1. non-crystalline InGaZnO4 formed by cooling at 3 kelvin per picosecond, O atom (neighbours In at 2.03 Å (which has 5 O), In at 2.13 Å (5 O), In at 2.20 Å (6 O); 2.76 Å from the defect) at an O vacancy (charge +2; the missing O was bonded to 1 In and 1 Ga; nearest metals In at 2.3 Å, Zn at 2.9 Å, Ga at 3.1 Å, In at 3.2 Å and In at 3.3 Å), spectrum broadened by 1 eV, photon energies calibrated using the experimental ZnO peak: LAK with a full core hole on r2SCAN geometries (remark: such values missed their lab check; a learned potential made the glass; includes a lasting rearrangement of the glass) O K-edge onset energy (σ = 0.25 Mb) 529.90 eV, center of mass of the O K-edge XAS spectrum between 528 and 548 eV 538.06 eV, photon energy of the 1st of 5 absorption maxima at the oxygen K edge 530.3 eV, O K-edge absorption peak energy (2nd of 5 peaks) 532.8 eV, hν at O K-edge XAS peak 3 of 5 536.2 eV, energy position of peak 4 of 5 in the O K-edge X-ray absorption near-edge structure 538.7 eV
2. In-Zn-O in the amorphous phase (In:Zn at. ratio 1:5), O atom (neighbours Zn at 1.93 Å (which has 4 O), Zn at 1.97 Å (4 O), In at 2.08 Å (5 O)), non-defective cell, melt-quench realization 1, spectrum broadened by 1 eV, photon energies calibrated using the experimental ZnO peak: r2SCAN with a full core hole (remark: such values missed their lab check; a learned potential made the glass) O K-edge onset energy (σ = 0.25 Mb) 531.22 eV, center of mass of the O K-edge XAS spectrum between 528 and 548 eV 538.39 eV, photon energy of the 1st of 2 absorption maxima at the oxygen K edge 534.6 eV, O K-edge absorption peak energy (2nd of 2 peaks) 547.3 eV
3. amorphous oxide with a metal composition of In:Ga:Zn = 2:3:1, O atom (of a hydroxyl; neighbours Ga at 2.00 Å (which has 4 O), In at 2.28 Å (5 O), Zn at 2.37 Å (5 O); H at 0.974 Å; 0.97 Å from the defect) at interstitial H (charge +1; as a hydroxyl; nearest metals Ga at 2.4 Å, Zn at 2.8 Å, In at 2.8 Å, In at 3.4 Å and In at 3.5 Å), spectrum broadened by 1 eV, photon energies calibrated using the experimental ZnO peak: r2SCAN with half a core hole (remark: such values missed their lab check; a learned potential made the glass) O K-edge onset energy (σ = 0.25 Mb) 533.70 eV, center of mass of the O K-edge XAS spectrum between 528 and 548 eV 539.73 eV, energy position E_max of the only O K-edge XAS maximum 538.5 eV
4. In-Zn-O in the amorphous phase (In:Zn at. ratio 2:1), O atom (neighbours Zn at 1.92 Å (which has 4 O), Zn at 2.02 Å (5 O), In at 2.15 Å (5 O), In at 2.23 Å (6 O)), non-defective cell, melt-quench realization 7, spectrum broadened by 1 eV, photon energies calibrated using the experimental ZnO peak: LAK with a full core hole on r2SCAN geometries (remark: such values missed their lab check; a learned potential made the glass) O K-edge onset energy (σ = 0.25 Mb) 531.76 eV, center of mass of the O K-edge XAS spectrum between 528 and 548 eV 538.43 eV, photon energy of the 1st of 4 absorption maxima at the oxygen K edge 533.1 eV, O K-edge absorption peak energy (2nd of 4 peaks) 537.5 eV, hν at O K-edge XAS peak 3 of 4 538.8 eV, energy position of peak 4 of 4 in the O K-edge X-ray absorption near-edge structure 544.2 eV
5. Ga-Zn-O in the amorphous phase (Ga:Zn at. ratio 1:5), mean spectrum of 8 random O atoms, non-defective cell, melt-quench realization 7, spectrum broadened by 1 eV, photon energies calibrated using the experimental ZnO peak: r2SCAN with a full core hole (remark: such values missed their lab check; a learned potential made the glass) O K-edge onset energy (σ = 0.25 Mb) 532.03 eV, center of mass of the O K-edge XAS spectrum between 528 and 548 eV 538.70 eV, photon energy of the 1st of 2 absorption maxima at the oxygen K edge 534.6 eV, O K-edge absorption peak energy (2nd of 2 peaks) 536.8 eV
6. amorphous Ga-Zn oxide (Ga:Zn = 5:1), O atom (neighbours Ga at 1.85 Å (which has 4 O), Ga at 1.86 Å (5 O), Zn at 2.01 Å (5 O)), defect-free, quenched sample 1, rearranged to a lower form, 1 eV broadening, energy scale calibrated to ZnO's measured peak: r2SCAN with a full core hole (remark: such values missed their lab check; a learned potential made the glass) O K-edge onset energy (σ = 0.25 Mb) 532.64 eV, center of mass of the O K-edge XAS spectrum between 528 and 548 eV 538.69 eV, photon energy of the 1st of 4 absorption maxima at the oxygen K edge 534.5 eV, O K-edge absorption peak energy (2nd of 4 peaks) 536.6 eV, hν at O K-edge XAS peak 3 of 4 538.9 eV, energy position of peak 4 of 4 in the O K-edge X-ray absorption near-edge structure 543.2 eV
7. Ga-Zn-O in the amorphous phase (Ga:Zn at. ratio 1:1), O atom (neighbours Ga at 1.81 Å (which has 4 O), Zn at 1.90 Å (4 O), Zn at 1.98 Å (4 O)), non-defective cell, melt-quench realization 5, spectrum broadened by 1 eV, photon energies calibrated using the experimental ZnO peak: LAK with a full core hole on r2SCAN geometries (remark: such values missed their lab check; a learned potential made the glass) O K-edge onset energy (σ = 0.25 Mb) 532.23 eV, center of mass of the O K-edge XAS spectrum between 528 and 548 eV 538.46 eV, energy position E_max of the only O K-edge XAS maximum 536.4 eV
8. In-Ga-O in the amorphous phase (In:Ga at. ratio 1:2), O atom (neighbours Ga at 1.90 Å (which has 5 O), Ga at 1.91 Å (5 O), In at 2.15 Å (5 O)), non-defective cell, melt-quench realization 5, spectrum broadened by 1 eV, photon energies calibrated using the experimental ZnO peak: r2SCAN with half a core hole (remark: such values missed their lab check; a learned potential made the glass) O K-edge onset energy (σ = 0.25 Mb) 531.83 eV, center of mass of the O K-edge XAS spectrum between 528 and 548 eV 539.44 eV, photon energy of the 1st of 3 absorption maxima at the oxygen K edge 534.4 eV, O K-edge absorption peak energy (2nd of 3 peaks) 537.0 eV, hν at O K-edge XAS peak 3 of 3 541.0 eV